At the r2SCAN0 level, neutral V_F (site 4 of 4) in F4 H5 In1 N1 O1 (P-1, triclinic) (24-atom supercell) shows a theoretical max. energy gap near EF of 4.259 eV, a theoretical occupied-unoccupied gap of 2.278 eV, a net magnetic moment of the simulation cell (spin only) of 0.996 Bohr magnetons and a highest spin moment of any atom of 0.422 Bohr magnetons.

At the DFT (LDA) level, the (110) face of Ba1 Ca1 Zn1 (P4/nmm, tetragonal) (film thickness 10.9 Å) shows a density of electronic states g(E) within roughly 0.2 eV on either side of the Fermi level of 0.959 states/eV per atom.

At the AM05 level, the (110) face of C1 Hf2 N1 (P4/nmm, tetragonal) (film thickness 6.8 Å) shows a work function φ of 2.75 eV.

According to r2SCAN+D3(BJ)-ATM, the (111) surface of Sc6Sn2N (Fm-3m) (20.5 Å film) has a theoretical energy gap of 0.00 eV.

At the BEEF-vdW level, the (100) face of Fe1 Pd6 Zn5 (C2/m, monoclinic) (film thickness 6.5 Å) shows a theoretical energy gap of 0.00 eV.

At the r2SCAN+SOC level, the (100) surface of PdAu (Pmma) (9.3 Å film) (remark: doubtful: it includes the strain energy of another functional's geometry) shows a specific surface energy of 1.22 J/m².

At the r2SCAN+D3(BJ) level, In_W (6-fold site) in a sheet of S1 Te1 W1 (1 in every 12 substituted) shows a theoretical occupied-unoccupied gap of 0.135 eV.

At the WC level, the (100) surface of Ga4AlSb5 (I-4) (19.4 Å film) (remark: doubtful: it includes the strain energy of another functional's geometry) shows a specific surface energy of 0.70 J/m².

According to hybrid DFT (HSE06), a neutral C-on-N antisite (site 3 of 3) in Zr8C3N4 (C2/m) (30-atom cell) has a density of electronic states g(E) within roughly 0.4 eV on either side of the Fermi level of 0.184 states/eV per atom.

At the DFT-PBEsol level, Ga3 N2 P1 (Cmc2_1, orthorhombic) shows an atomic volume of 13.8 Å^3/atom.

At the PET-OMat-S (machine-learned potential) level, Ca2 O8 Sr1 V2 (C2/m, monoclinic) shows an atomic volume of 14.0 Å^3/atom.

At the DFT (r2SCAN) level, the (100) face of Al2 Au1 Ga1 La1 (Imm2, orthorhombic) (film thickness 6.5 Å) (remark: doubtful) shows a density of electronic states g(E) within roughly 0.2 eV on either side of the Fermi level of 0.440 states/eV per atom.

According to MACE-MPA-0 (machine-learned potential), Nb6 Pd3 Pt1 Ta6 (R3, rhombohedral) has a formation energy per atom of -0.21 eV per atom.

According to rVV10, Se_S (next to 1 Cr and 2 Sb) in Cr1 S6 Sb2 (P-1, triclinic) (1 in every 24 substituted) (remark: doubtful: the average over energy may be far from the value at the Fermi level itself, and can even change the other way) has a spin polarization near the Fermi level of -7.91 %.

At the DFT-PBEsol level, a thin film exposing the (101) face of Ir1 Nb1 (~9 Å thick, outermost Nb replaced by V) shows a density of electronic states g(E) within roughly 0.2 eV on either side of the Fermi level of 1.113 states/eV per atom, a spin polarization near the Fermi level of 13.81 % and a highest spin moment of any atom of 0.980 Bohr magnetons.

At the HSE12s level, the (110) surface of TiRu2Ni3Al4 (P4mm) (4.2 Å film) (remark: doubtful: it includes the strain energy of another functional's geometry) shows a specific surface energy of 2.16 J/m².

According to hybrid DFT (HSE06), neutral Si_Ge (site 3 of 3) in Ge3 Si11 (Cm, monoclinic) (28-atom simulation cell, Si-rich chemical potentials) (remark: doubtful: it includes the strain energy of another functional's geometry) has an E_f of 0.00 eV.

At the DFT (r2SCAN) level, a freestanding sheet of S6 Ta1 Zr2 (C2/m, monoclinic) (1 ML) (remark: doubtful: it includes the strain energy of another functional's geometry) shows a formation energy per atom of -1.57 eV per atom.

According to DFT (LDA), DyAgTe2 (P-421m) has a theoretical energy gap of 0.00 eV.

According to DFT (r2SCAN), Nb_V in Mg1 O3 V1 (Cmcm, orthorhombic) (1 in every 8 substituted) has a length of lattice vector a of 5.267 angstrom, a unit cell dimension b of 10.16 angstrom, a lattice parameter c of 5.254 angstrom, an average distance from the impurity site to its closest neighbour of 1.774 angstrom and a change in cell volume per atom of 1.427 %.

At the r2SCAN+D3(BJ)-ATM level, neutral Cu_i in Cl6 Ir1 Li1 Na2 (R3, rhombohedral) (40-atom supercell) shows a theoretical max. energy gap near EF of 1.695 eV and a theoretical occupied-unoccupied gap of 0.000 eV.

At the r2SCAN+D3(BJ) level, neutral V_Zr (next to 6 S) in Pt3 S5 Se5 Zr2 (P3m1, trigonal) (45-atom cell, chemical potentials of the pure elements) shows an E_f of 9.60 eV.

At the hybrid DFT (HSE06) level, Al3 As8 Ga1 In6 P2 (C2, monoclinic) shows a formation energy per atom of -0.45 eV per atom.

According to r2SCAN+SOC, neutral V_Ga (3-fold site) in Au3 Ga6 Sr2 (P31m, trigonal) (33-atom cell, chemical potentials of the pure elements) (remark: doubtful: it includes the strain energy of another functional's geometry) has an E_f of 1.22 eV.